Simulation summary

Ga₃NP₂ in Imm2, no. 44
functional: HSE06 hybrid DFT
calculated band gap: 1.19 eV

Ga₄Al₂N₄SbP in Cm, no. 8, +3% (100) biaxial strain, out-of-plane dimension fixed
functional: DFT-LDA
calculated band gap: 0.00 eV

Hf₂ZnN in R3̄m, no. 166, +2.4% (0001) biaxial strain, out-of-plane dimension fixed
functional: HSE06 hybrid DFT
calculated band gap: 0.00 eV

V₆Mo₃MnCr₂ in Cmmm, no. 65, ε = +2.4% along [010], all other strain components zero
functional: SCAN+rVV10
calculated band gap: 0.00 eV

Al₂In₂PAsSb₂ in Fmm2, no. 42
functional: PBEsol+D3(BJ)
calculated band gap: 0.19 eV

Cu₂Ga₂Se₃Te in C2, no. 5, strained +3.6% in shear between [100] and [010]
functional: HSE06 hybrid DFT
calculated band gap: 1.26 eV

SrScPt₂Ga₂ in P3̄m1, no. 164
functional: r2SCAN meta-GGA
calculated band gap: 0.00 eV

ZnSnTeO₆ in P312, no. 149, with the lattice vectors of CdSnTeO₆
functional: DD-r2SCANH
calculated band gap: 3.99 eV